Simulation summary

Q: What does r²SCAN+rVV10 with HSE06 band edges give for a sulfur vacancy defect in Mg₂TeS (space group P3m1) (in the growth environment that most promotes this defect) (remark: further charges may be stable)?
A: The formation energy for EF in the middle of the band gap is 1.28 eV.

Task: estimate the HSE06 result for P on In's site next to a vacancy of In in zinc-blende InP (space group F-43m) (remark: P_In–v_In(+1) can rearrange into a lower defect; P_In–v_In can rearrange into a lower defect; v_In(0) can rearrange into a lower defect; the host may rearrange around v_In(0); v_In can rearrange into a lower defect).
Answer: binding energy Eb for Fermi level at the valence band maximum (isolated defects minus complex) 0.47 eV

Task: estimate the HSE06 result for a complex of a gallium dopant on a tin site and an aluminum dopant on a tin site in tetragonal rutile stannic oxide (remark: the host may rearrange around Al_Sn–Ga_Sn(+1); a lower state of Al_Sn–Ga_Sn(+1) may be missing; shallow levels aren't counted).
Answer: max. stable charge state 1 e

Q: What does r²SCAN+rVV10 give for La₄B₄Br₅(001) surface (space group C2/m) (top layer a half layer of Br, then Br and La)?
A: The azimuthally averaged tensile surface stress is -0.1 N/m.

Q: What does DD-RSH-CAM give for Mg vacancy in Sr3MgPtO6 (space group R-3c) (remark: further charges may be stable)?
A: The charge-state transition level (0/−) referenced to the VBM is 1.46 eV, the charge-state transition level (0/−) under the CBM is 4.68 eV, the charge-state transition level (−/2−) referenced to the VBM is 1.93 eV and the charge-state transition level (−/2−) under the CBM is 4.21 eV.

Task: estimate the HSE06 result for beta-La₂WO₆(100) surface (space group P2₁2₁2₁) (top layer a half layer of La₄O₂, then 4 O, from the bulk band edges).
Answer: E_vac − E_VBM 6.42 eV

Q: What does r²SCAN with HSE06 band edges give for O vacancy in Sr9Cu2Zn4O14 (space group C2/m) (site 4i at 0.08 0 0.59)?
A: The charge-state transition level (2+/+) referenced to the VBM is 1.79 eV, the charge-state transition level (2+/+) under the CBM is 1.84 eV, the charge-state transition level (+/0) referenced to the VBM is 2.07 eV, the charge-state transition level (+/0) under the CBM is 1.56 eV, the charge-state transition level (0/−) referenced to the VBM is 3.38 eV and the charge-state transition level (0/−) under the CBM is 0.26 eV.

Q: What does r²SCAN give for the (100) surface of ErSF (space group P4/nmm) (ending in ErSF over ErSF)?
A: The specific surface energy is 0.94 J m⁻².